Simulation summary

an O vacancy holding two H in amorphous Ga-Zn oxide (Ga:Zn = 5:1), mean over sites by HSE (remark: a learned potential made the glass; not checked against measurements) => energy change per H on filling the vacancy from H₂ gas (negative if energy is released), charge state 0 when empty and 0 when filled, EF = EC 0.25 eV, energy change per H on filling the vacancy from H₂ gas (negative if energy is released), charge state +2 when empty and 0 when filled, EF = EC -0.35 eV
polar orthorhombic (Pca21) HfO₂ with Ca on 3.12% of the cation sites and compensating vacancies on 1.56% of the O sites, (111) film at +1% biaxial strain, one quasi-random Hf31CaO63 cell by DFT-LDA (remark: not checked against measurements) => tr(ε^S)/3 (static, relative) 21.9, static relative permittivity εr along the film normal at constant strain 21.5, mean optical dielectric constant 5.09, static relative permittivity εr along the long axis a at constant strain 19.5, εb at fixed strain (static) 23.7, εc at fixed strain (static, polar axis) 22.3
non-crystalline Si₃N₄ with 4.3 surface NH₂ and 4.3 surface NH per square nanometer, reaction [C2H2N3]* + HfCp(NMe2)3 → NMe2* + [C2H2N3]Hf(C5H5)(NMe2)2 (HfCp(NMe2)3 = (cyclopentadienyl)tris(dimethylamido)hafnium) at a full inhibitor layer of 1,2,4-triazole (bound by triazole + NH2* → C2H2N3* + NH3; 3.4 per nm²), 1.16 nm² cell, gas at 10 Pa by transition-state theory on optB88-vdW//r2SCAN+rVV10 (remark: not checked against measurements; from a constrained structure, not a true saddle; its edge-sharing tetrahedra may be unusually reactive; one patch of a glass that a learned potential made; the slab has a lower form; with estimated vibrations) => base-10 logarithm of the unimolecular rate constant from the adsorbed state in s⁻¹ at 250 °C 1.3
atomic Br adsorbed on bare W(110), coverage 0.88 per nm² by r2SCAN+rVV10 => Bader charge on the adsorbate (net, positive for electron loss) -0.53 e, adsorbate-induced work function change -0.22 eV, absolute Hirshfeld spin moment of the adsorbate 0.00 Bohr magnetons
Ru–W pair (neutral atoms, isolated), lowest electronic state found, relative to the separate atoms by scalar-relativistic PBE0 (remark: not checked against measurements; lacks spin-orbit coupling, which matters here) => V(r = 1.8 Å) -1.954 eV, V(r = 2 Å) -3.252 eV
low-density a-InGaZnO₄ (ρ = 5.24 g/cm³), O vacancy holding one H (charge 0; as H on metal; the missing O was bonded to 1 In, 1 Ga and 1 Zn; nearest metals Zn at 2.1 Å, Ga at 2.2 Å, In at 2.3 Å, Zn at 2.8 Å and In at 3.0 Å) by LAK on r2SCAN geometries (remark: not checked against measurements; a learned potential made the glass; this form is never the stable one in HSE06) => root-mean-square width of the entire electron spin resonance spectrum arising from indium, gallium and hydrogen hyperfine interactions 696.7 mT, standard deviation σ of the entire In, Ga and H hyperfine pattern in ESR after removing the nucleus with the largest contribution 8.1 mT, normalized participation ratio of the spin density (~170-atom cell) 0.026
single C impurity on a subsurface Ni site 4.0 Å deep in ferromagnetic Ni(111), C relaxes off the site by rev-vdW-DF2 (remark: this method missed its lab check on pure metals) => substitution energy E_sub with μ_C = E(CH₄) − 2 E(H₂) in the gas phase and μ_Ni from FM bulk Ni 3.13 eV
5-atom copper nucleus on the surface of monolayer MoTe₂, lowest form found, unreacted with the surface by r2SCAN+rVV10 (remark: this method missed its lab check; the program warned about an electronic state) => energy released per atom when isolated adatoms aggregate into the cluster (positive if exothermic) 0.73 eV, detachment energy of one atom to an isolated adatom 1.19 eV, E/atom above the bulk metal 1.65 eV, mean adsorption energy per atom relative to free atoms (positive = exothermic) 2.48 eV, fragmentation energy, N → 3 + 2 atoms, both fragments adsorbed 1.66 eV